{"formula": "Na2AlGaS4", "sg": "I-4", "xc": "AM05", "hole mass (harmonic mean over directions) [m_e]": 0.743}
{"formula": "LuLaO3", "sg": "No. 187", "xc": "DFT-LDA", "hole mass (harmonic mean over directions) [m_e]": 1.733}
{"formula": "LuYNaF7", "sg": "No. 38", "xc": "AM05", "remark": "doubtful", "hole mass (harmonic mean over directions) [m_e]": 3.172}
{"formula": "PbGe4SeTe4", "sg": "I4/mmm", "xc": "DFT-LDA", "remark": "doubtful", "hole mass (harmonic mean over directions) [m_e]": 0.139}
{"formula": "K4H3F", "sg": "I4/mmm", "xc": "DFT (PBEsol)", "hole mass (harmonic mean over directions) [m_e]": 1.153, "shear modulus (Hill average) [GPa]": 12.60, "Young's modulus (Hill average) [GPa]": 30.63, "elastic constant C11 [GPa]": 38.53, "elastic constant C12 [GPa]": 7.78}
{"formula": "H2Pb2Se2BrCl", "sg": "No. 8", "xc": "r2SCAN+rVV10", "hole mass (harmonic mean over directions) [m_e]": 0.826, "highest zone-centre vibration of the computed cell [cm⁻¹]": 2391}
{"formula": "ZrHfPb2O6", "sg": "No. 44", "xc": "PBEsol+U", "hole mass (harmonic mean over directions) [m_e]": 1.267}
{"formula": "SnSrAuAgCl6", "sg": "No. 146", "xc": "r2SCAN meta-GGA", "remark": "doubtful", "hole mass (harmonic mean over directions) [m_e]": 2.608}
{"formula": "YNa3O3", "sg": "No. 221", "xc": "OFR2", "hole mass (harmonic mean over directions) [m_e]": 0.718}
{"formula": "Y4GeO8", "sg": "No. 12", "xc": "DFT (PBEsol)", "remark": "doubtful", "hole mass (harmonic mean over directions) [m_e]": 7.560}
{"formula": "ordered Mg0.625Hg0.375S", "sg": "No. 156", "xc": "r2SCAN meta-GGA", "hole mass (harmonic mean over directions) [m_e]": 0.438}
{"formula": "MgBa2Te2Cl2", "sg": "No. 139", "xc": "r2SCAN meta-GGA", "hole mass (harmonic mean over directions) [m_e]": 0.493}